Computed values

three-step thermal ALD of Ir on Ir(111) (CpIr(ethylene)2 → O<sub>2</sub> → H<sub>2</sub>), doses: 10 Pa for 2 s then 100 Pa for 10 s then 100 Pa for 10 s, with 5 s purges by a mean-field microkinetic model on rev-vdW-DF2 (worse than guessing on published processes) (remark: this model missed its lab check; the model has no sink for the precursor's carbon, so any that stays limits growth; self-limited growth) => net Ir GPC at 200 °C 0.29 atoms/nm², net Ir GPC at 300 °C 1.7 atoms/nm²